Computed values

Formula, Space group, Case, Theory, Result
Co2Ni2CuPd, P3m1, 1 + 1 superlattice, DFT (PBE), mass density 9.367 g/cm3; nearest-neighbor distance averaged over all atoms 2.487 angstrom; lattice parameter a 2.578 angstrom; lattice constant c 12.48 angstrom; mean interatomic distance between copper and its 12 nearest neighbouring atoms 2.567 angstrom; mean interatomic distance between palladium and its 12 nearest neighbouring atoms 2.624 angstrom
TiSeS, "P3m1, #156", "(3,3) superlattice", r2SCAN+D3(BJ), mass density 4.312 g/cm3; nearest-neighbor distance averaged over all atoms 2.473 angstrom; lattice parameter a 3.466 angstrom; lattice constant c 17.64 angstrom; mean interatomic distance between selenium and its 3 nearest neighbouring atoms 2.540 angstrom; mean interatomic distance between sulfur and its 3 nearest neighbouring atoms 2.423 angstrom
TaVNb2C2N2, Pm, 2 + 2 superlattice, DFT (PBEsol), mass density 9.356 g/cm3; nearest-neighbor distance averaged over all atoms 2.174 angstrom; lattice parameter a 5.872 angstrom; cell parameter along the b axis 2.804 angstrom; lattice constant c 10.13 angstrom; lattice parameter β (conventional cell) 90.14 deg
CoPtGeSi, P4mm, -, DFT (PBEsol), mass density 10.99 g/cm3; nearest-neighbor distance averaged over all atoms 2.406 angstrom; lattice parameter a 3.264 angstrom; lattice constant c 5.031 angstrom; mean interatomic distance between platinum and its 6 nearest neighbouring atoms 2.492 angstrom
Ga2AlInN2As2, "P3m1, #156", "(1,1) superlattice", DFT (PBEsol), mass density 5.415 g/cm3; nearest-neighbor distance averaged over all atoms 2.150 angstrom; lattice parameter a 3.602 angstrom; lattice constant c 12.53 angstrom; avg. NN distance (Al) 1.894 angstrom; avg. NN distance (In) 2.145 angstrom
InGaAl2As3Sb, "P21, #4", "(2,2) superlattice", DFT (PBEsol), mass density 4.755 g/cm3; nearest-neighbor distance averaged over all atoms 2.506 angstrom; lattice parameter a 5.896 angstrom; cell parameter along the b axis 5.886 angstrom; lattice constant c 11.78 angstrom; lattice parameter β (conventional cell) 90.24 deg
ZrAlFe4, F-43m, 1 + 1 superlattice, DFT (PBEsol), mass density 7.400 g/cm3; nearest-neighbor distance averaged over all atoms 2.510 angstrom; lattice parameter a 6.743 angstrom; mean interatomic distance between zirconium and its 16 nearest neighbouring atoms 2.828 angstrom; mean interatomic distance between aluminum and its 16 nearest neighbouring atoms 2.825 angstrom
CdZnSeS, "P3m1, #156", -, DFT (PBEsol), mass density 5.129 g/cm3; nearest-neighbor distance averaged over all atoms 2.438 angstrom; lattice parameter a 4.009 angstrom; lattice constant c 6.716 angstrom; mean interatomic distance between sulfur and its 4 nearest neighbouring atoms 2.430 angstrom
InSn, "P3m1, #156", "(2,2) superlattice", r2SCAN meta-GGA, mass density 7.193 g/cm3; nearest-neighbor distance averaged over all atoms 3.299 angstrom; lattice parameter a 3.299 angstrom; lattice constant c 11.44 angstrom; mean interatomic distance between indium and its 12 nearest neighbouring atoms 3.362 angstrom; mean interatomic distance between tin and its 12 nearest neighbouring atoms 3.373 angstrom
Zn4TeSeS2, "Cm, #8", "(1,1) superlattice", r2SCAN meta-GGA, mass density 4.915 g/cm3; nearest-neighbor distance averaged over all atoms 2.394 angstrom; lattice parameter a 14.78 angstrom; cell parameter along the b axis 3.993 angstrom; lattice constant c 6.885 angstrom; lattice parameter β (conventional cell) 117.7 deg
HfGeO4, "Cmmm, #65", -, DFT (PBEsol), mass density 7.983 g/cm3; nearest-neighbor distance averaged over all atoms 1.937 angstrom; lattice parameter a 6.500 angstrom; cell parameter along the b axis 6.627 angstrom; lattice constant c 3.043 angstrom; mean interatomic distance between germanium and its 6 nearest neighbouring atoms 1.933 angstrom
TaNbAsP, Imm2, 1 + 1 superlattice, DFT (PBEsol), mass density 9.681 g/cm3; nearest-neighbor distance averaged over all atoms 2.538 angstrom; lattice parameter a 3.346 angstrom; cell parameter along the b axis 3.404 angstrom; lattice constant c 11.44 angstrom; mean interatomic distance between niobium and its 6 nearest neighbouring atoms 2.560 angstrom